Calculated properties

At the PET-OMat-S (machine-learned potential) level, Pt12ZnAl3 (P4/mmm) shows a polycrystalline shear modulus in the Voigt-Reuss-Hill approximation of 69.97 GPa, a VRH Young's modulus of 188.7 GPa, a C11 of 267.3 GPa, a C12 of 175.0 GPa, a C13 of 177.5 GPa and a C33 of 267.9 GPa.
According to PET-OMat-S (machine-learned potential), Ag1 Lu1 S2 (I41/amd) (-1.6% (100) biaxial strain) (remark: without LO-TO splitting) has a maximum zone-center phonon frequency (no LO-TO splitting) of 314 cm-1.
At the PBE level, Al4TeSe2S (Cm) shows a cell volume per atom of 25.2 Å³/atom.
According to PBEsol, a sheet of S1 Sb4 Se5 (uniaxial ΔL/L_0 = +0.8% along the in-plane direction orthogonal to a shortest lattice vector) has a strain energy of 0.116 meV per atom and a uniaxial stress (tension positive) of 0.212 N/m.